Simulation summary

| compound | case | method | remark | result |
|---|---|---|---|---|
| gaseous ReCl2 | name: rhenium dichloride | G0W0@ωB97X-D3(BJ)//ωB97X-D3(BJ) | not checked against measurements | E_B of occupied level 7 (numbered from the HOMO, degenerate levels grouped) 13.4 eV; E_B of occupied level 8 (numbered from the HOMO, degenerate levels grouped) 14.0 eV; E_B of occupied level 9 (numbered from the HOMO, degenerate levels grouped) 14.6 eV; E_B of occupied level 10 (numbered from the HOMO, degenerate levels grouped) 24.2 eV; E_B of occupied level 11 (numbered from the HOMO, degenerate levels grouped) 24.7 eV |
| HCOOH(a) → HCOO(a) + H(a) on the Ru(0001) surface with a preadsorbed fluorine density of 11.8 atoms/nm² | slab cell with a surface area of 1.02 nm² | RPBE//rev-vdW-DF2 | not checked against measurements | ΔE_rxn (species adsorbed separately) 1.51 eV |